Calculated properties

Calculations on a MgNi gate electrode on a-ZrO2 with DFT-r2SCAN (remark: a learned potential made the glass) yield a Φm of the separated electrode of 3.43 eV and a rigid work of separation of 2.16 J/m^2.

With DFT-r2SCAN, we obtain for a Hf3Al gate electrode on a-Al2O3 (remark: a learned potential made the glass) a Φm of the separated electrode of 3.61 eV and a rigid work of separation of 3.04 J/m^2.

Calculations on a Zr3La gate electrode on a-Al2O3 with DFT-r2SCAN (remark: a learned potential made the glass) yield a Φm of the separated electrode of 2.66 eV and a rigid work of separation of 3.07 J/m^2.

With DFT-r2SCAN, we obtain for an Ir gate electrode on a-Al2O3 (remark: a learned potential made the glass) a Φm of the separated electrode of 5.19 eV and a rigid work of separation of 1.41 J/m^2.

With DFT-r2SCAN, we obtain for a Zr gate electrode on a-Al2O3 (remark: a learned potential made the glass) a Φm of the separated electrode of 3.42 eV and a rigid work of separation of 3.43 J/m^2.

Calculations on Ag3Hf on amorphous Al2O3 with DFT-r2SCAN (remark: a learned potential made the glass) yield a Φm of the separated electrode of 3.91 eV and a rigid work of separation of 1.08 J/m^2.

Calculations on CrPt on amorphous ZrO2 with DFT-r2SCAN (remark: a learned potential made the glass) yield a Φm of the separated electrode of 4.37 eV and a rigid work of separation of 2.62 J/m^2.

With DFT-r2SCAN, we obtain for an Ag3W gate electrode on a-Al2O3 (remark: a learned potential made the glass) a Φm of the separated electrode of 4.11 eV and a rigid work of separation of 0.674 J/m^2.

With DFT-r2SCAN, we obtain for Ag3Ru on amorphous Al2O3 (remark: a learned potential made the glass) a Φm of the separated electrode of 4.21 eV and a rigid work of separation of 0.551 J/m^2.

With DFT-r2SCAN, we obtain for a Ta3Y gate electrode on a-HfO2 (remark: a learned potential made the glass) a Φm of the separated electrode of 2.94 eV and a rigid work of separation of 3.25 J/m^2.

Calculations on a Hf3Y gate electrode on a-HfO2 with DFT-r2SCAN (remark: a learned potential made the glass) yield a Φm of the separated electrode of 3.15 eV and a rigid work of separation of 3.58 J/m^2.

With DFT-r2SCAN, we obtain for a Pd3Co gate electrode on a-ZrO2 (remark: a learned potential made the glass) a Φm of the separated electrode of 4.80 eV and a rigid work of separation of 1.30 J/m^2.